{"compound": "Ge2PbTe3", "space_group": "Cm", "system": "+2% biaxial strain in the (001) plane", "method": "SevenNet-0 (machine-learned potential)", "atomic volume [Å³ per atom]": 31.0}
{"compound": "Cu2Ta", "space_group": "I4/mmm", "method": "RPA@r²SCAN", "formation energy from the elements [eV/atom]": 0.12}
{"compound": "Mg4ZnS2TeSe2", "space_group": "Cm", "method": "DFT-r2SCAN", "atomic volume [Å³ per atom]": 25.3}
{"compound": "TiRuCoGa", "space_group": "F-43m", "method": "DFT (LDA)", "remark": "without LO-TO splitting", "highest Γ-point phonon frequency [cm^-1]": 268}
{"compound": "hexagonal diamond silicon", "method": "DFT (LDA)", "lowest zone-center optical phonon frequency (negative if imaginary) [cm^-1]": 95.51}
{"compound": "AlGa2N5Sc2", "space_group": "R-3m", "method": "PET-OMAD-S (machine-learned potential)", "B0 [GPa]": 219}
{"compound": "C2Co4CuFeSc2", "space_group": "I4/mmm", "system": "at 4 GPa", "method": "DFT-r2SCAN", "remark": "without LO-TO splitting", "highest Γ-point phonon frequency [cm^-1]": 725}
{"compound": "CdPbS2", "space_group": "R3m", "system": "on the lattice of CdHgS2", "method": "DFT-HSE06", "mean nearest-neighbour (NN) spacing [Å]": 2.537, "average nearest-neighbor distance at the 4-coordinate Pb site [Å]": 2.700}
{"compound": "Ir3LaTi2", "space_group": "P4/mmm", "method": "vdW-DF", "average DOS within approximately ±0.4 eV of the Fermi level [states/eV per atom]": 0.633}
{"compound": "Ag4SSe", "space_group": "P4mm", "method": "r²SCAN+D3(BJ)", "atomic volume [Å³ per atom]": 22.4}
{"compound": "CuLi5", "space_group": "P4/mmm", "method": "DFT-PBEsol", "remark": "without LO-TO splitting", "highest Γ-point phonon frequency [cm^-1]": 347}
{"compound": "AgAsCu2Te4", "space_group": "I-42m", "system": "-0.8% biaxial strain in the (001) plane", "method": "r²SCAN+D3(BJ)", "atomic volume [Å³ per atom]": 27.3}
{"compound": "Nb2Pb", "space_group": "I4/mmm", "method": "DFT (LDA)", "lowest zone-center optical phonon frequency (negative if imaginary) [cm^-1]": 139.2}
{"compound": "Al2PSb", "space_group": "R3m", "system": "at 3 GPa", "method": "DFT (LDA)", "computed direct band gap [eV]": 0.513}
{"compound": "S2SeTeTi2", "space_group": "P3m1", "method": "r²SCAN+rVV10", "atomic volume [Å³ per atom]": 21.8}
{"compound": "AlGa2P2Sb", "space_group": "Cm", "system": "-1% biaxial strain in the (100) plane", "method": "TPSSh", "computed direct band gap [eV]": 1.319}